DFT results

Crystal, Space group, Case, Functional, Remark, Isotropic ²⁹Si hyperfine coupling a [MHz], Axial ²⁹Si hyperfine coupling b (A∥ = a + 2b) [MHz]
diamond cubic elemental silicon, Fd-3m, "Zn_Si defect, charge -1, spin 1/2, about Cs symmetry, nucleus: Si with 4 Si at 2.35 to 2.36 Å, 5.98 Å from the atom with the most spin", PBEsol on HSE06 geometries, the isotropic part lacks core polarization, -7.34, -3.24
4H-carborundum, P6₃mc, "V_C–V_C, 4H polytype, charge +1, spin 1/2, on the hexagonal site of C and the quasi-cubic site of C, about Cs symmetry, nucleus: Si with 4 C at 1.88 to 1.92 Å, 3.09 Å from the atom with the most spin, mean of 2 alike", DD-PBE0 on HSE06 geometries, the isotropic part lacks core polarization, -7.93, -0.99
alpha-quartz silicon(IV) oxide, -, "Ir_Si defect, charge -3, spin 1, about C1 symmetry, nucleus: Si with 4 O at 1.56 to 1.65 Å, 3.36 Å from the atom with the most spin", DD-PBE0 on HSE06 geometries, the ground state is unsure; the isotropic part lacks core polarization, -3.46, -0.87
beta-trisilicon tetranitride, -, "C_Si defect, charge -1, spin 1/2, about C1 symmetry, nucleus: Si with 4 N at 1.72 to 1.74 Å, 2.52 Å from the atom with the most spin", PBEsol on HSE06 geometries, this charge is never the stable one; the isotropic part lacks core polarization, -65.0, -3.49